Formula	System	Functional	Maximum Cl-Mo-N angle [°]
gaseous MoCl5(NH2)⁻	doublet, anion of: amidopentachloromolybdenum	ωB97X-D3(BJ)	180
gaseous MoCl4(NH2)	name: amidotetrachloromolybdenum	ωB97X-D3(BJ)	116
gaseous MoCl4(NCMe)	name: (acetonitrile)tetrachloromolybdenum	ωB97X-D3(BJ)	180
gaseous MoCl3(NEt2)⁺	doublet, cation of: trichloro(diethylamido)molybdenum	ωB97X-D3(BJ)	110
gaseous MoCl5(NCO)	name: pentachloro(isocyanato)molybdenum	ωB97X-D3(BJ)	170
gaseous MoCl3(NEtMe)	name: trichloro(ethylmethylamido)molybdenum	ωB97X-D3(BJ)	114
gaseous MoCl5(NHMe2)	name: pentachloro(dimethylamine)molybdenum	ωB97X-D3(BJ)	172
gaseous MoCl5(NMe3)	name: pentachloro(trimethylamine)molybdenum	ωB97X-D3(BJ)	175